RPBE predicts that the (110) facet of Zr4AlSi in I422, No. 97 (remark: on the second side of (110), with the saddle 2.04 eV below the gas) has an Ea(N2(g) dissociative adsorption, RPBE) of 0.00 eV.
RPBE predicts that the (112) facet of D022-Mn3Ge (remark: on (112), next to Mn) has an Ea(N2(g) dissociative adsorption, RPBE) of 0.92 eV and a DFT-RPBE transition state energy for dissociative chemisorption of N2 of 0.92 eV.
RPBE gives the (001) facet of SrZnAl in C2/m, No. 12 (remark: on (001), next to Al, Sr and Zn) an Ea(N2(g) dissociative adsorption, RPBE) of 0.79 eV, a DFT-RPBE N2 dissociation barrier relative to the adsorbed molecule of 0.92 eV and a DFT-RPBE transition state energy for dissociative chemisorption of N2 of 0.79 eV.
RPBE gives the (001) facet of Ti2AlGe3 in Amm2, No. 38 (remark: on the first side of (001), next to Ge and Ti) an Ea(N2(g) dissociative adsorption, RPBE) of 1.72 eV.
RPBE gives the (0001) surface of Mg2Ni3P in R-3m (remark: on (0001), nearest to Ni) an Ea(N2(g) dissociative adsorption, RPBE) of 1.70 eV, a DFT-RPBE N2 dissociation barrier relative to the adsorbed molecule of 1.83 eV and a DFT-RPBE transition state energy for dissociative chemisorption of N2 of 1.7 eV.
RPBE gives the (01-18) facet of Ti3WC4 in R-3m, No. 166 (remark: on (01−18), next to C and Ti) an Ea(N2(g) dissociative adsorption, RPBE) of 2.51 eV and a DFT-RPBE transition state energy for dissociative chemisorption of N2 of 2.512 eV.
RPBE gives the (010) facet of YGe2 in Cmmm, No. 65 (remark: on the first side of (010), next to Ge and Y) an Ea(N2(g) dissociative adsorption, RPBE) of 2.16 eV, a RPBE dissociative adsorption energy of N2 (adjacent fragments) of 0.51 eV and a DFT-RPBE transition state energy for dissociative chemisorption of N2 of 2.159 eV.
RPBE predicts that the (001) surface of TiNb2C in C2/m (remark: on the Ti side of (001), with the saddle 2.89 eV below the gas) has an Ea(N2(g) dissociative adsorption, RPBE) of 0.00 eV.